First-principles data

FeSnSe2O6 (P-1) was studied in r2SCAN+U+rVV10, where its V/N equals 14 Å^3/atom.
Li2Mg3BiSbTe (P3m1) was studied in r2SCAN+rVV10, where its incompressibility equals 37 GPa.
ScAg3GaBi3 (P4mm) was studied in r2SCAN+rVV10, where its V/N equals 24 Å^3/atom.
Within r2SCAN+U, Mn4B6O12Te (I-43m) is found to have a largest atomic magnetic moment of 4.10 Bohr magnetons, a spontaneous magnetization of 0.00 T and a lowest energy among non-FM spin configurations, referenced to FM of -18 meV per magnetic atom.
Within r2SCAN+rVV10, Ag2PtMoTe6 (P3) is found to have a mass per unit volume of 8.23 g/cm^3, an E_hull (compound itself excluded from the hull) of 43 meV/atom, an E_coh of 3.55 eV/atom and a DOS at the Fermi level of 0.39 per eV per atom.
GeMo2O6 (Pnnm) was studied in r2SCAN+U, where its mass per unit volume equals 6.18 g/cm^3.
Fe5Co4Sn (R-3m) was studied in r2SCAN, where its V/N equals 12 Å^3/atom.
Pd5Te (C2/m) was studied in r2SCAN, where its V/N equals 16 Å^3/atom.
RbNbO3 (P6_3/mmc) was studied in r2SCAN, where its E_f equals -2.6 eV/atom.
Within r2SCAN+DMFT at 600 K with a fixed double counting, TiNb2Mn4Al (P4/mmm) (double counting: fixed, bands: r2scan, kelvin: 600) is found to have a proportion of states on the magnetic ions at the poorer edge of the DMFT band gap, defined as 0 if the gap is absent or set by a broad band of 0.00 %.
Within r2SCAN, delafossite-type CuTaN2 is found to have a net magnetization of 0.0 Bohr magnetons per atom.
Within r2SCAN, FeGa (P4/mmm) is found to have a mass per unit volume of 8.10 g/cm^3, an E_coh of 3.85 eV/atom and a DOS at the Fermi level of 0.206 per eV per atom.